{"formula": "O vacancy defect near the interface of an amorphous SiO2 film with a β-Ga2O3(-201) substrate", "case": "1.7 Å into the β-Ga2O3 from interface 1, total charge +2, reaction: H in the O vacancy + H on a nearby anion → the vacancy + H2", "xc": "r²SCAN + transition-state theory with a kT/h prefactor", "remark": "one path at one site in one model; the reactants have a lower arrangement; not checked against measurements", "log10 of the zero-point-corrected forward rate per second (at 125 °C)": 1.2, "log10 of the zero-point-corrected forward rate per second (at 400 °C)": 6.2}
{"formula": "O vacancy near the interface of SiO2 deposited on the polar faces of GaN", "case": "1.1 Å into the amorphous SiO2 from interface 2, the N face, (000-1), of GaN against SiO2, total charge 0, reaction: Si-Si + H2 → Si-H + H-Si", "xc": "RPBE + transition-state theory with a kT/h prefactor", "remark": "one path at one site in one model; not checked against measurements", "log10 of the zero-point-corrected forward rate per second (at 125 °C)": -20.0, "log10 of the zero-point-corrected forward rate per second (at 400 °C)": -6.3, "log10 of the zero-point-corrected reverse rate per second (at 125 °C)": -5.9, "log10 of the zero-point-corrected reverse rate per second (at 400 °C)": 2.0}
{"formula": "a C dangling bond (backed by three Si) near the interface of SiO2 on the polar faces of 4H-SiC", "case": "0.8 Å into the 4H-SiC from interface 2, the C face, (000-1), of 4H-SiC against SiO2, total charge 0, reaction: C• + NH3 → C-NH2 + H", "xc": "r²SCAN + transition-state theory with a kT/h prefactor", "remark": "one path at one site in one model; not checked against measurements", "log10 of the zero-point-corrected forward rate per second (at 125 °C)": -7.8, "log10 of the zero-point-corrected forward rate per second (at 400 °C)": 0.9, "log10 of the zero-point-corrected reverse rate per second (at 125 °C)": 3.3, "log10 of the zero-point-corrected reverse rate per second (at 400 °C)": 7.4}
{"formula": "near-interface Si dangling bond with one Ge and two Si back-bonds at SiO2-covered Si0.5Ge0.5(001) strained to Si", "case": "0.8 Å into the Si0.5Ge0.5 from interface 2, total charge 0, reaction: Si• + HCl → Si-Cl + H", "xc": "RPBE + transition-state theory with a kT/h prefactor", "remark": "one path at one site in one model; a route with other bond changes is lower; the released atom ends up bonded, not free; more than one step, with one saddle converged; not checked against measurements", "log10 of the zero-point-corrected forward rate per second (at 125 °C)": 10.8, "log10 of the zero-point-corrected forward rate per second (at 400 °C)": 11.9, "log10 of the zero-point-corrected reverse rate per second (at 125 °C)": -1.3, "log10 of the zero-point-corrected reverse rate per second (at 400 °C)": 4.7}
{"formula": "a regular Al-O bond near the interface of Al2O3 on In0.5Ga0.5As(110)", "case": "1.8 Å into the amorphous Al2O3 from interface 1, the upper (110) face of In0.5Ga0.5As against Al2O3, total charge 0, reaction: Al-O + H2 → Al-H + H-O", "xc": "HSE06 + transition-state theory with a kT/h prefactor", "remark": "one path at one site in one model; may include a change elsewhere in the stack; not checked against measurements", "log10 of the zero-point-corrected forward rate per second (at 125 °C)": 3.6, "log10 of the zero-point-corrected forward rate per second (at 400 °C)": 7.6}
{"formula": "an O vacancy near the interface of amorphous Hf0.5Zr0.5O2 on amorphous SiO2", "case": "1.2 Å into the amorphous Hf0.5Zr0.5O2 from interface 1, total charge +2, reaction: H in the O vacancy + H on a nearby anion → the vacancy + H2", "xc": "r²SCAN + transition-state theory with a kT/h prefactor", "remark": "one path at one site in one model; may include a change elsewhere in the stack; not checked against measurements", "log10 of the zero-point-corrected forward rate per second (at 125 °C)": 0.7, "log10 of the zero-point-corrected forward rate per second (at 400 °C)": 5.9, "log10 of the zero-point-corrected reverse rate per second (at 125 °C)": 1.0, "log10 of the zero-point-corrected reverse rate per second (at 400 °C)": 6.1}
{"formula": "a regular Si-O bond near the interface of amorphous Al2O3 on amorphous SiO2", "case": "0.4 Å into the amorphous Al2O3 from interface 1, total charge 0, reaction: Si-O + HF → Si-F + H-O", "xc": "r²SCAN + transition-state theory with a kT/h prefactor", "remark": "one path at one site in one model; an end point may not be fully relaxed; not checked against measurements", "log10 of the zero-point-corrected forward rate per second (at 125 °C)": -12.0, "log10 of the zero-point-corrected forward rate per second (at 400 °C)": -1.6, "log10 of the zero-point-corrected reverse rate per second (at 125 °C)": 2.8, "log10 of the zero-point-corrected reverse rate per second (at 400 °C)": 7.2}
{"formula": "a Si dangling bond (backed by two O and one Si) near the interface of SiO2 on Si(110)", "case": "1.4 Å into the amorphous SiO2 from interface 1, total charge 0, reaction: Si-F + H2O → Si-OH + HF", "xc": "HISS + transition-state theory with a kT/h prefactor", "remark": "one path at one site in one model; a route with other bond changes is lower; not checked against measurements", "log10 of the zero-point-corrected forward rate per second (at 125 °C)": -10.4, "log10 of the zero-point-corrected forward rate per second (at 400 °C)": -0.6}